Computed values

Crystal; Space group; System; Functional; Lattice parameter c [angstrom]; Theoretical density [g/cm3]; Mean nearest-neighbor separation [angstrom]; Minimum first-shell distance around O [angstrom]; Maximum distance from O to its first-shell neighbors [angstrom]; Average strain perpendicular to the loading direction [%]
CGaOY; R3̄m, rhombohedral; [11̄00] axis strained uniaxially by -3%; r²SCAN; 31.61; 5.769; 2.073; 1.929; 1.929; 0.726